According to r²SCAN+D3(BJ), rhombohedral GeSiC2 (No. 160) has a length of lattice vector a of 3.143 Å and a lattice parameter c of 16.12 Å. At the r2SCAN level, tetragonal Hf2TiRu (No. 123) shows a length of lattice vector a of 3.213 Å, a lattice parameter c of 7.075 Å, a D_calc of 11.50 g/cm³, an average nearest-neighbor distance of 2.833 Å and an average distance between Ru and its 8 nearest neighbours of 2.784 Å. At the r2SCAN level, As incorporated on the S sublattice (site 2 of 4) in rhombohedral HgZn2S3 (No. 146) (1 in 24) shows a length of lattice vector a of 6.788 Å, a lattice parameter c of 19.50 Å, an average of the 4 shortest interatomic distances from the doping site of 2.435 Å and a volume change per atom of 0.346 %. According to r2SCAN, Ir incorporated on the Sn sublattice in Ruddlesden-Popper Ba2SnO4 (1 in 5) has a length of lattice vector a of 4.145 Å, a lattice parameter c of 13.26 Å, an average of the 6 shortest interatomic distances from the doping site of 2.039 Å and a volume change per atom of -1.036 %.